{"compound": "IGZO", "space_group": "#10", "system": "vacancy–nitrogen complex (V_In–N_O), ordered cations, ground-state configuration in each charge state", "method": "HSE06 hybrid DFT", "remark": "the supercell may bias an open shell's anisotropy; not checked against measurements", "rate of change of formation energy with (001) in-plane biaxial tensile strain at charge 0 [meV/%]": 98, "formation energy change per unit tensile strain under [100] uniaxial stress, defect charge 0 [meV/%]": 12}
{"compound": "amorphous SiO2 with a surface Si-CH3 density of 4.1 nm⁻²", "system": "C atom (in C4F5; bonded to 2 F and C, and to C of the surface) of reacted hexafluorobutadiene (split into C5H3F5 (with CH3 from the slab, with no bond to the surface) and F (on Si)), 0.69 nm⁻² coverage", "method": "r2SCAN on r2SCAN+rVV10 geometries", "remark": "one small patch, and a learned potential made the glass; other products may be lower", "Bader charge on C in the ground state [e]": 1.19, "net Bader charge of the core-ionized carbon atom, core-hole charge included [e]": 0.18, "adsorbate Bader electron gain in the core-hole state (overstates charge transfer)": 0.54}